Computed values

DFT-HSE06 gives a F_O-V_Zn pair in zincite (OZn) (charge 0, spin 1/2, about C1 symmetry, nucleus: O with 4 Zn at 1.96 to 1.99 Å, 3.02 Å from the atom with the most spin) an integrated p spin density inside the atomic PAW sphere of 0.027 electrons.
DFT-HSE06 gives the Na_i defect in α-quartz O2Si (charge 0, spin 1/2, about C1 symmetry, nucleus: O with 2 Si at 1.60 to 1.72 Å and 1 Na at 2.18 Å, 1.72 Å from the atom with the most spin) (remark: this charge is never the stable one) an integrated p spin density inside the atomic PAW sphere of 0.010 electrons.
DFT-HSE06 gives a Li_Zn-N_O pair in monoclinic GaInO4Zn (P2/m, No. 10) (Ga and Zn ordered in rows, charge +1, spin 1/2, on the O site with 2 Ga and 2 Zn at a mean 2.03 Å, about C1 symmetry, nucleus: O with 1 N at 1.35 Å and 1 In at 2.16 Å, 1.35 Å from the atom with the most spin) (remark: this charge is never the stable one) an integrated p spin density inside the atomic PAW sphere of 0.296 electrons.
DFT-HSE06 gives the N_O defect in sinoite (N2OSi2) (charge 0, spin 1/2, about Cs symmetry, nucleus: N with 2 Si at 1.70 Å, part of the defect and with the most spin) an integrated p spin density inside the atomic PAW sphere of 0.521 electrons.